DFT results

AuAgNb (P4/nmm, #129); DFT-r2SCAN; per-atom electron population of the occupied Nb(4d) states 4.3; niobium 4d band centre (filled states only, Fermi level at zero) -2.02 eV; per-atom electron population of the occupied Ag(4d) states 9.9; silver 4d band centre (filled states only, Fermi level at zero) -4.59 eV; per-atom electron population of the occupied Au(5d) states 9.6; gold 5d band centre (filled states only, Fermi level at zero) -4.94 eV
Zn2La5O2 (Ima2, #46); r²SCAN+rVV10; intraband plasma frequency 1.78 eV; RMS Fermi velocity 2.43 ×10⁵ m/s; resistivity–mean free path product (ρλ) 40.5 ×10⁻¹⁶ Ω m²; lowest free-carrier plasma energy 1.54 eV; Drude plasma energy (maximum over directions) 1.99 eV; best-axis ρλ 30.9 ×10⁻¹⁶ Ω m²
Rh2VScSb2 (Pmn21, #31); DFT-r2SCAN; formation enthalpy -0.8 eV atom⁻¹
Ga2Pt4Ba (P42/mnm, #136); DFT-r2SCAN; Ba 5d partial density of states at the Fermi level per eV per Ba atom 0.36; Pt 5d partial density of states at the Fermi level per eV per Pt atom 0.39; Ga 4s partial density of states at the Fermi level per eV per Ga atom 0.13; Ga 4p partial density of states at the Fermi level per eV per Ga atom 0.37
Ni2CoSe6 (C2/m); r²SCAN+rVV10; Co NQCC (absolute value) 28.5 MHz; highest nuclear quadrupole resonance frequency of cobalt 6.09 MHz
AgYO2 (R-3m, #166); r²SCAN with spin–orbit coupling; spin-orbit-induced spin splitting in the valence band 0.00 meV; α (VB spin splitting) 0.00 eV Å; conduction-electron spin splitting 0.00 meV; conduction-band spin-splitting constant α 0.00 eV Å
AuAg4Mg (C2/m, #12); DFT-r2SCAN; Bader volume averaged over Mg sites 6.1 Å^3; Bader volume averaged over Ag sites 19.0 Å^3; Bader volume averaged over Au sites 22.3 Å^3
AuIr2La2 (Immm, #71); DFT-r2SCAN; intraband plasma frequency 3.72 eV; RMS Fermi velocity 4.50 ×10⁵ m/s; resistivity–mean free path product (ρλ) 17.6 ×10⁻¹⁶ Ω m²; lowest free-carrier plasma energy 3.34 eV; Drude plasma energy (maximum over directions) 3.98 eV; best-axis ρλ 15.7 ×10⁻¹⁶ Ω m²
VMn2Tl3F9 (P-3m1, #164); r²SCAN with spin–orbit coupling; magnetocrystalline anisotropy constant -0.033 MJ/m³; magneto-crystalline anisotropy energy E_MCA -0.015 meV per magnetic atom; net spin magnetization 0.15 T
MgLu2S4 (Fd-3m, #227); DFT-r2SCAN; m*_DOS (electrons) 0.45 m_e; 300 K effective density of conduction-band states NC 7.6e+18 per cm³; CB1–CB2 separation 0.40 eV; hole effective mass mp* 1.1 m_e; density of states effective mass of holes 2.6 m_e; effective DOS Nv (T = 300 K) 1e+20 per cm³
MnBiO4 (I41/amd, #141); r²SCAN+U; net spin moment 0.3 μ_B/atom
Co2YB2 (I4/mmm, #139); DFT-r2SCAN; resistivity–mean free path product along the worst axis 18.2 ×10⁻¹⁶ Ω m²